Calculated properties

- clean (110) facet of W, tricarbonyl(trimethylenemethane)ruthenium adsorbed on a full inhibitor layer of acetylacetone (enol) (bound by Hacac → C5H7O2* + ½ H2; 2.7 per nm²), less one molecule per cell,, 1.48 nm² surface unit cell: transition-state theory on r2SCAN+rVV10 (remark: not checked against measurements; with estimated vibrations) activation energy of non-dissociative desorption at 250 °C (Arrhenius) 5.04 eV, log10 of the attempt frequency for molecular desorption in s⁻¹ at 250 °C 20.3, common logarithm of k_des in s⁻¹ for the molecularly adsorbed species leaving intact at 150 °C -39.8, common logarithm of k_des in s⁻¹ for the molecularly adsorbed species leaving intact at 250 °C -28.3, common logarithm of k_des in s⁻¹ for the molecularly adsorbed species leaving intact at 350 °C -20.5